Formula & Functional & Remark & Result \\
\hline
Mg(0001)/TiN(001) (rock salt type) stack & r²SCAN+rVV10 & - & W_sep 1.08 J m-2; effective work of adhesion min(W_sep, 2γ_metal) 1.08 J m-2; equilibrium contact angle 51 degrees; interfacial distance 2.41 Å \\
hexagonal WS2(0001)/cubic KMgF3(100) interface & r²SCAN+rVV10 & - & W_sep 0.36 J m-2; shortest interfacial contact distance 2.90 Å; interface dipole barrier -0.34 eV \\
Pt(111)/Pb-terminated PbTiO3(100) (tetragonal perovskite type) stack & r²SCAN+rVV10 & this method failed a lab check: a work of adhesion's change between two substrates & W_sep 0.96 J m-2; effective work of adhesion min(W_sep, 2γ_metal) 0.96 J m-2; equilibrium contact angle 123 degrees \\
cubic LaSn3(111)/orthorhombic PtSi(011) interface & r²SCAN+rVV10 & - & W_sep 1.79 J m-2; shortest interfacial contact distance 2.60 Å; contact potential difference -1.30 eV \\
hexagonal Lu(10-11)/cubic NbRuSb(110) interface & r²SCAN+rVV10 & this method failed a lab check: work of separation & W_sep 3.27 J m-2 \\
Pt(001)/LiCl(001) (rock salt type) stack & r²SCAN+rVV10 & this method failed a lab check: a work of adhesion's change between two substrates & W_sep 0.57 J m-2; effective work of adhesion min(W_sep, 2γ_metal) 0.57 J m-2; equilibrium contact angle 141 degrees \\
F-43m ZnSe(110) on I-42d MgSiAs2(110), fit 2 & r²SCAN+rVV10 & - & W_sep 0.60 J m-2; shortest interfacial contact distance 2.35 Å; interface dipole potential step 0.12 eV \\
In(101) on Ti-ended Ti2SnC(0001) (211 MAX structure) & r²SCAN+rVV10 & - & W_sep 3.13 J m-2; effective work of adhesion min(W_sep, 2γ_metal) 1.03 J m-2; equilibrium contact angle 0 degrees; interfacial distance 2.36 Å \\
tetragonal Ta5Ge3(110)/tetragonal InGaSb2(100) [zincblende (110)] interface & r²SCAN+rVV10 & this method failed a lab check: work of separation & W_sep 2.36 J m-2 \\
orthorhombic Cu3Sn(001)/orthorhombic SrBi2Ta2O9(110) interface & r²SCAN+rVV10 & this method failed a lab check: work of separation & W_sep 0.78 J m-2 \\
tetragonal Pt2Si(100)/tetragonal Cu2S(101) interface & r²SCAN+rVV10 & this method failed a lab check: work of separation & W_sep 1.75 J m-2 \\
orthorhombic Cu2MgSiSe4(010)/tetragonal Ca4As2O(101) interface & r²SCAN+rVV10 & - & W_sep 0.92 J m-2; shortest interfacial contact distance 2.21 Å; interface dipole barrier 1.65 eV \\